First-principles data

4H-silicon carbide, Si-on-C antisite defect paired with C-site Cl (Si(C)–Cl(C)), 4H polytype, charge +2, spin 1/2, on the hexagonal site of C and the quasi-cubic site of C, about Cs symmetry, nucleus: Si with 4 C at 1.88 to 1.92 Å and 1 Si at 2.62 Å, 2.62 Å from the atom with the most spin by hybrid DFT (HSE06) (remark: the isotropic part lacks core polarization) => principal ²⁹Si hyperfine value (smallest in size) 1.18 MHz, principal ²⁹Si hyperfine value (middle in size) 1.31 MHz, principal ²⁹Si hyperfine value (largest in size) -3.14 MHz